Calculated properties

Task: estimate the Boltzmann equation in PET-MAD, on a structure that the potential relaxed and DFT didn't result for Cs2Cd3Te4 (cesium cadmium telluride) (space group Ibam, No. 72) (temperature: 300).
Answer: off-diagonal share of the lattice thermal conductivity at 300 K in an MLIP-based BTE calculation 23 %, Γ_4ph/Γ_total of heat-carrying modes (300 K, BTE, ML potential) 19 % and MFP below which phonons contribute 50% of κ_lat at 300 K (ML potential, BTE) 9.9 nm

Q: What does Boltzmann equation in PET-MAD, on a structure that the potential relaxed and DFT didn't give for KGaSnO4 (potassium gallium tin oxide) (space group P21/m, No. 11) (temperature: 300)?
A: The off-diagonal share of the lattice thermal conductivity at 300 K in an MLIP-based BTE calculation is 7 %, the Γ_4ph/Γ_total of heat-carrying modes (300 K, BTE, ML potential) is 5 % and the MFP below which phonons contribute 50% of κ_lat at 300 K (ML potential, BTE) is 16.4 nm.

Task: estimate the Boltzmann equation in PET-MAD, on a structure that the potential relaxed and DFT didn't result for K3RhCl6 (potassium rhodium chloride) (space group R-3, No. 148) (temperature: 300).
Answer: off-diagonal share of the lattice thermal conductivity at 300 K in an MLIP-based BTE calculation 41 %, Γ_4ph/Γ_total of heat-carrying modes (300 K, BTE, ML potential) 18 % and MFP below which phonons contribute 50% of κ_lat at 300 K (ML potential, BTE) 8.1 nm

Task: estimate the Boltzmann equation in PET-MAD, on a structure that the potential relaxed and DFT didn't result for IrSbS (space group Pmn21) (temperature: 300).
Answer: off-diagonal share of the lattice thermal conductivity at 300 K in an MLIP-based BTE calculation 0.0 %, Γ_4ph/Γ_total of heat-carrying modes (300 K, BTE, ML potential) 4 % and MFP below which phonons contribute 50% of κ_lat at 300 K (ML potential, BTE) 119.1 nm

Task: estimate the Boltzmann equation in PET-MAD, on a structure that the potential relaxed and DFT didn't result for Cs3Cu3P2 (cesium copper phosphide) (space group R-3m, No. 166) (temperature: 300).
Answer: off-diagonal share of the lattice thermal conductivity at 300 K in an MLIP-based BTE calculation 13 %, Γ_4ph/Γ_total of heat-carrying modes (300 K, BTE, ML potential) 12 % and MFP below which phonons contribute 50% of κ_lat at 300 K (ML potential, BTE) 8.6 nm

Q: What does Boltzmann equation in PET-MAD, on a structure that the potential relaxed and DFT didn't give for Ti3Al3Rb4O12Br (space group P-43n, No. 218) (temperature: 300)?
A: The off-diagonal share of the lattice thermal conductivity at 300 K in an MLIP-based BTE calculation is 39 %, the Γ_4ph/Γ_total of heat-carrying modes (300 K, BTE, ML potential) is 8 % and the MFP below which phonons contribute 50% of κ_lat at 300 K (ML potential, BTE) is 3.1 nm.

Task: estimate the Boltzmann equation in PET-MAD, on a structure that the potential relaxed and DFT didn't result for PtSe (platinum selenide) (space group P42/mmc, No. 131) (temperature: 300).
Answer: off-diagonal share of the lattice thermal conductivity at 300 K in an MLIP-based BTE calculation 0.0 %, Γ_4ph/Γ_total of heat-carrying modes (300 K, BTE, ML potential) 7 % and MFP below which phonons contribute 50% of κ_lat at 300 K (ML potential, BTE) 164.2 nm

Q: What does Boltzmann equation in PET-MAD, on a structure that the potential relaxed and DFT didn't give for KIrS2 (potassium iridium sulfide) (space group P63/mmc, No. 194) (temperature: 300)?
A: The off-diagonal share of the lattice thermal conductivity at 300 K in an MLIP-based BTE calculation is 0.0 %, the Γ_4ph/Γ_total of heat-carrying modes (300 K, BTE, ML potential) is 14 % and the MFP below which phonons contribute 50% of κ_lat at 300 K (ML potential, BTE) is 85.4 nm.

Task: estimate the Boltzmann equation in PET-MAD, on a structure that the potential relaxed and DFT didn't result for Cs3NaGe4 (cesium sodium germanide) (space group Cmcm, No. 63) (temperature: 300).
Answer: off-diagonal share of the lattice thermal conductivity at 300 K in an MLIP-based BTE calculation 23 %, Γ_4ph/Γ_total of heat-carrying modes (300 K, BTE, ML potential) 12 % and MFP below which phonons contribute 50% of κ_lat at 300 K (ML potential, BTE) 8.9 nm

Q: What does Boltzmann equation in PET-MAD, on a structure that the potential relaxed and DFT didn't give for K2Cu2Sn3Se8 (potassium copper tin selenide) (space group C2/m, No. 12) (temperature: 300)?
A: The off-diagonal share of the lattice thermal conductivity at 300 K in an MLIP-based BTE calculation is 12 %, the Γ_4ph/Γ_total of heat-carrying modes (300 K, BTE, ML potential) is 6 % and the MFP below which phonons contribute 50% of κ_lat at 300 K (ML potential, BTE) is 21.6 nm.

Task: estimate the Boltzmann equation in PET-MAD, on a structure that the potential relaxed and DFT didn't result for AlAgC2O6 (space group R-3, No. 148) (temperature: 300).
Answer: off-diagonal share of the lattice thermal conductivity at 300 K in an MLIP-based BTE calculation 6 %, Γ_4ph/Γ_total of heat-carrying modes (300 K, BTE, ML potential) 11 % and MFP below which phonons contribute 50% of κ_lat at 300 K (ML potential, BTE) 8.4 nm

Task: estimate the Boltzmann equation in PET-MAD, on a structure that the potential relaxed and DFT didn't result for KReO4 (potassium rhenium oxide) (space group I41/a, No. 88) (temperature: 300).
Answer: off-diagonal share of the lattice thermal conductivity at 300 K in an MLIP-based BTE calculation 23 %, Γ_4ph/Γ_total of heat-carrying modes (300 K, BTE, ML potential) 22 % and MFP below which phonons contribute 50% of κ_lat at 300 K (ML potential, BTE) 8.4 nm

Task: estimate the Boltzmann equation in PET-MAD, on a structure that the potential relaxed and DFT didn't result for CsZnSb (cesium zinc antimonide) (space group P63/mmc, No. 194) (temperature: 300).
Answer: off-diagonal share of the lattice thermal conductivity at 300 K in an MLIP-based BTE calculation 2 %, Γ_4ph/Γ_total of heat-carrying modes (300 K, BTE, ML potential) 24 % and MFP below which phonons contribute 50% of κ_lat at 300 K (ML potential, BTE) 17.3 nm

Q: What does Boltzmann equation in PET-MAD, on a structure that the potential relaxed and DFT didn't give for 3R-RhCuO2 (temperature: 300)?
A: The off-diagonal share of the lattice thermal conductivity at 300 K in an MLIP-based BTE calculation is 0.0 %, the Γ_4ph/Γ_total of heat-carrying modes (300 K, BTE, ML potential) is 23 % and the MFP below which phonons contribute 50% of κ_lat at 300 K (ML potential, BTE) is 55.5 nm.

Task: estimate the Boltzmann equation in PET-MAD, on a structure that the potential relaxed and DFT didn't result for ZrMg3N3F (space group Pmmm, No. 47) (temperature: 300).
Answer: off-diagonal share of the lattice thermal conductivity at 300 K in an MLIP-based BTE calculation 6 %, Γ_4ph/Γ_total of heat-carrying modes (300 K, BTE, ML potential) 11 % and MFP below which phonons contribute 50% of κ_lat at 300 K (ML potential, BTE) 19.4 nm

Q: What does Boltzmann equation in PET-MAD, on a structure that the potential relaxed and DFT didn't give for Ba2YBiO6 (barium yttrium bismuth oxide) (space group R-3, No. 148) (temperature: 300)?
A: The off-diagonal share of the lattice thermal conductivity at 300 K in an MLIP-based BTE calculation is 16 %, the Γ_4ph/Γ_total of heat-carrying modes (300 K, BTE, ML potential) is 17 % and the MFP below which phonons contribute 50% of κ_lat at 300 K (ML potential, BTE) is 4.2 nm.